How well do first-principles methods describe Sr3Ga2N4 (Pnna)?

### Density
| source | value | notes |
|---|---|---|
| r2SCAN+rVV10 | 5.3 g/cm³ | calculated |
| hybrid DFT (HSE06) | 5.25 g/cm³ | calculated |
| DFT (r2SCAN) | 5.24 g/cm³ | calculated |
| experiment | 5.204 g/cm³ | orthorhombic, X-ray density |